| Crystal | Symmetry | Theory | Lowest optical phonon at the zone centre (negative if imaginary) [cm⁻¹] |
|---|---|---|---|
| BiCa2SbO6 | C2/m | LDA | -41.16 |